Computed values

Compound, Functional, Remark, Common logarithm of the desorption rate coefficient k_des in s⁻¹ at 200 °C, Common logarithm of the desorption rate coefficient k_des in s⁻¹ at 300 °C, Common logarithm of the desorption rate coefficient k_des in s⁻¹ at 400 °C
Hf(CH3)2Cp2 adsorbed on Hf/N-terminated HfN(100), detailed balance with unit sticking on optB88-vdW//rev-vdW-DF2, the same calculation in rev-vdW-DF2 missed its lab check on binding energies; the program warned about an electronic state, 4.8, 7.0, 8.5
cyclo[CH(SiH3)CHCHCHCH] adsorbed on Si-terminated hexagonal MoSi2(10-11), detailed balance with unit sticking on r²SCAN+rVV10//rev-vdW-DF2, the same calculation in rev-vdW-DF2 missed its lab check on binding energies, 4.1, 6.5, 8.1
cyclo[C(CH2CH3)(SiCl3)CHCHCHCH] on the Ni termination of δ-Ni2Si(100) (cell axes b < a < c), detailed balance with unit sticking on r²SCAN+rVV10//rev-vdW-DF2, the same calculation in rev-vdW-DF2 missed its lab check on binding energies, -4.5, -0.4, 2.5
HCOOH adsorbed on W(110), detailed balance with unit sticking on rev-vdW-DF2, this method missed its lab check on binding energies, -0.8, 2.4, 4.7
Al(CH3)3 adsorbed on Al/Ir-terminated IrAl(110), detailed balance with unit sticking on optB88-vdW//rev-vdW-DF2, "the same calculation in rev-vdW-DF2 missed its lab check on binding energies; a bond is so stretched that an adsorbate may be little more than its pieces; some starts fell apart, so it may be short-lived", -0.5, 2.5, 4.7
CH3CH2CH2CH3 on Ru(0001), detailed balance with unit sticking on r²SCAN+rVV10//rev-vdW-DF2, the same calculation in rev-vdW-DF2 missed its lab check on binding energies, 8.3, 9.5, 10.4
MoBr3 adsorbed on Mo(111), detailed balance with unit sticking on rev-vdW-DF2, "this method missed its lab check on binding energies; some starts fell apart, so it may be short-lived", -61.2, -47.3, -37.7
HI on Al/Sc-terminated Al3Sc(111), detailed balance with unit sticking on optB88-vdW//rev-vdW-DF2, the same calculation in rev-vdW-DF2 missed its lab check on binding energies, 9.0, 9.9, 10.5
TiF3 adsorbed on Al-terminated γ-TiAl(110), detailed balance with unit sticking on optB88-vdW//rev-vdW-DF2, the same calculation in rev-vdW-DF2 missed its lab check on binding energies, -10.2, -5.3, -1.8
Ti(CH3CH(CH3)O)4 adsorbed on Si-terminated C54-TiSi2(111), detailed balance with unit sticking on optB88-vdW//rev-vdW-DF2, the same calculation in rev-vdW-DF2 missed its lab check on binding energies, 0.1, 3.7, 6.3
HN(CH3)2 on Co/Si-terminated CoSi(100), detailed balance with unit sticking on optB88-vdW//rev-vdW-DF2, the same calculation in rev-vdW-DF2 missed its lab check on binding energies, 2.1, 4.7, 6.4
cyclic CH2CH2CH2CH2CH2CH2CH2CH2 adsorbed on the Ir(111) surface, detailed balance with unit sticking on rev-vdW-DF2, this method missed its lab check on binding energies, 7.9, 9.4, 10.5